DFT results

tetragonal (P4mm) KNbO₃(001) sandwiched between LaO-terminated LaNiO₃(001) electrodes under short-circuit conditions (17 cation planes thick, ending in NbO2, cubic perovskite LaNiO3 strained to fit the film, started as one domain, polarity named as it started, at the interface that the polarization points away from) was studied in r²SCAN+rVV10 (remark: not checked against measurements; the film split into two opposed domains, so its polarization and field are only means), where its areal number density of film Nb to electrode La contacts equals 25.4 per nm², its shortest Nb(film)–La(electrode) distance equals 3.61 angstrom, its mean interfacial bond length between film Nb and electrode La equals 3.61 angstrom, its areal number density of film K to electrode La contacts equals 6.3 per nm², its shortest K(film)–La(electrode) distance equals 4.26 angstrom and its mean interfacial bond length between film K and electrode La equals 4.26 angstrom.